DFT results

At the optB88-vdW level, Hf2N (P42/mnm) shows a volume of 15 Å³ per atom.

At the DFT (PBEsol) level, Sc6SiSn2Te3 (C2/m, No. 12) (pressure: 0.5 GPa) shows a volume of 24 Å³ per atom.

At the PET-OMAD-S (machine-learned potential) level, As4GeMg2Si (I-4, No. 82) shows a transverse speed of sound in a polycrystal of 2.533 km/s and an elastic Debye temperature of 292.4 K.

At the HSE06 hybrid DFT level, the Cd-Zn-Ga compound CdZnGa6 (P4/mmm, No. 123) shows a formation energy of 0.1 eV per atom.

According to r2SCAN-L, the Mn-In-Al compound MnInAl2 (I4/mmm, No. 139) has a magnetic moment of 0.5 μB per atom.

According to SCAN+rVV10, the cesium lead bromide CsPbBr3 (I4/mcm, No. 140) has a formation energy of -1.6 eV per atom.

At the r2SCAN meta-GGA level, the Ru-Al compound Ru2Al3 (I4/mmm, No. 139) (+2% axial strain along [100] at fixed cross-section) shows a lowest optical phonon at the zone centre (negative if imaginary) of 142.4 cm⁻¹.

At the r2SCAN meta-GGA level, the chromium nitride Cr8N (Fm-3m, No. 225) shows a volume of 11 Å³ per atom.

At the vdW-DF3-opt2 level, the Hf-Ta compound HfTa2 (P6/mmm, No. 191) shows a volume of 19 Å³ per atom.

At the HSE06 hybrid DFT level, Br3Cs2F6Rb (C2/m, No. 12) shows a formation energy of -1.8 eV per atom.

At the SCAN+rVV10 level, the barium scandium oxide Ba3Sc2O6 (I4/mmm, No. 139) shows a hole mass (harmonic mean over directions) of 1.415 m_e.

At the r2SCAN meta-GGA level, AtCs (Pm-3m, No. 221) shows a static dielectric constant of 7.

At the PET-OMAD-S (machine-learned potential) level, the Ta-Mo-Ga compound TaMo2Ga (P4/mmm, No. 123) shows a volume of 16 Å³ per atom.

At the PET-OMat-S (machine-learned potential) level, the manganese iron germanide Mn2FeGe (F-43m, No. 216) shows a longitudinal speed of sound in a polycrystal of 6.435 km/s, a transverse speed of sound in a polycrystal of 3.508 km/s and an elastic Debye temperature of 514.3 K.

At the DFT (PBEsol) level, Al4N3P (P-43m, No. 215) ((001) plane strained biaxially by +2.25%, remaining dimensions unchanged) shows an energy relative to the unstrained cell of 12.88 meV/atom and a mean in-plane stress, positive in tension of 7.102 GPa.

According to MACE-MPA-0 (machine-learned potential), BaCaIn2O2Sr4 (I4/mmm, No. 139) (shear strain of +2.25% between the [001] and [100] directions) (remark: without LO-TO splitting) has a highest zone-center phonon of 252 cm⁻¹.

At the HSE06 hybrid DFT level, ilmenite-type ZnSnO3 (R-3) (+3.6% uniaxial strain along [0001]) shows a lattice constant a of 5.258 Å, a lattice constant c of 14.63 Å, a density of 6.603 g/cm³, a mean distance to the nearest neighbour of 2.038 Å, a shortest distance from O to its first shell of neighbours of 2.038 Å and a longest distance from O to its first shell of neighbours of 2.354 Å. In experiments on unstrained ZnSnO3 (ilmenite, R-3), a = 5.284, c = 14.091 Å (powder X-ray diffraction).

According to GW (G0W0 from HSE06), the barium aluminum bismuth oxide Ba2AlBiO6 (Fm-3m, No. 225) has a calculated smallest direct gap of 2.043 eV.

According to HSE06 hybrid DFT, CaCuFTe (P4/nmm, No. 129) (biaxially strained by -0.75% in the (001) plane) (remark: without LO-TO splitting) has a highest zone-center phonon of 288 cm⁻¹.

At the PET-MAD-S 1.6 (machine-learned potential) level, ClF2K (R-3m, No. 166) (remark: without LO-TO splitting) shows a highest zone-center phonon of 446 cm⁻¹.

According to r2SCAN meta-GGA, the lanthanum yttrium copper oxide LaYCu2O4 (P-6m2, No. 187) ((2,2) superlattice) (remark: doubtful) has a hole mass (harmonic mean over directions) of 2.800 m_e.

At the r2SCAN meta-GGA level, CHf2O (I4_1/amd, No. 141) shows a resistivity from phonons at 300 K (in the basal plane) of 17.90 μΩ cm, a resistivity from phonons at 300 K (along c) of 41.87 μΩ cm, an electron-phonon coupling constant λ of 0.832 and an electrons' mean free path at 300 K of 5.311 nm.

According to r2SCAN+SOC, BaSr3Ni4Si4 (I4mm) (at 4 GPa) has a density of states within about 0.4 eV of the Fermi level of 0.660 states/eV per atom.

At the r2SCAN meta-GGA level, Ruddlesden-Popper Ba2O4Pb (I4/mmm, No. 139) (remark: without LO-TO splitting) shows a highest zone-center phonon of 557 cm⁻¹.